Computed values

compound  theory  remark  result
Hf₂Pd/diamond (110) contact  r2SCAN meta-GGA  -  interface energy 2.58 J/m²
amorphous HfO₂ with a largely disordered CdZn overlayer, interfacial oxygen 7 nm⁻²  r2SCAN meta-GGA  a learned potential made the glass  separated-electrode WF 4.988 eV
amorphous SiO₂ with a Lu overlayer  r²SCAN with HSE06 band edges  a learned potential made the glass; doubtful  barrier height ΦBp 5.939 eV
Al₀.₅₆₂₅Ga₀.₄₃₇₅As₀.₉₃₇₅Sb₀.₀₆₂₅/Ga₀.₇₅In₀.₂₅As grown on InP(001)  HSE06+SOC  -  conduction band offset of Ga0.75In0.25As with respect to Al0.5625Ga0.4375As0.9375Sb0.0625 -0.672 eV; valence band offset of Al0.5625Ga0.4375As0.9375Sb0.0625 with respect to Ga0.75In0.25As -0.165 eV; calculated band gap Eg of Al₀.₅₆₂₅Ga₀.₄₃₇₅As₀.₉₃₇₅Sb₀.₀₆₂₅ 1.445 eV; calculated band gap Eg of Ga0.75In0.25As 0.609 eV
hexagonal LaCu₂ (0001)/β-Zr₂N₂S (0001) interface  r²SCAN+rVV10  -  smallest cross-interface atomic separation 2.40 Å; interfacial dipole shift -1.21 eV
rhombohedral GeSb₂Te₄ (0001)/rhombohedral MgTiO₃ (0001) heterojunction  r²SCAN+rVV10 with HSE06 band edges  -  valence band offset of GeSb₂Te₄ with respect to MgTiO₃ 1.86 eV
NbS/ZnO (0001̄) contact  r2SCAN meta-GGA  -  interface energy -0.01 J/m²
Bi (0001) on an AlN (101̄0) (wurtzite structure) substrate  r²SCAN+rVV10 with HSE06 band edges  -  barrier height ΦBn 3.24 eV
KTaO3/YIn0.5Ga0.5O3 grown on YIn0.5Ga0.5O3(001)  a dielectric-dependent hybrid+SOC  this method failed a lab check: barrier for electrons  conduction band offset of YIn0.5Ga0.5O3 with respect to KTaO3 1.690 eV
Fm-3m Pt(100) on Cmc21 Ca3Ti2O7(100)  r²SCAN+rVV10  this method failed a lab check: work of separation  interfacial work of separation 1.55 J/m²
tetragonal InGaAs₂ (112) [zincblende (110)]/tetragonal CdSnP₂ (110) heterojunction, lattice match 2  HSE06 hybrid DFT  not checked against measurements  valence band offset of InGaAs₂ with respect to CdSnP₂ 0.41 eV; conduction band offset of InGaAs₂ with respect to CdSnP₂ -0.20 eV
tetragonal InGaP₂ (112) [zincblende (110)]/tetragonal Si₃Ge (112) [diamond structure (110)] heterojunction  r²SCAN+rVV10 with HSE06 band edges  not checked against measurements  valence band offset of InGaP₂ with respect to Si₃Ge -0.47 eV; conduction band offset of InGaP₂ with respect to Si₃Ge 0.49 eV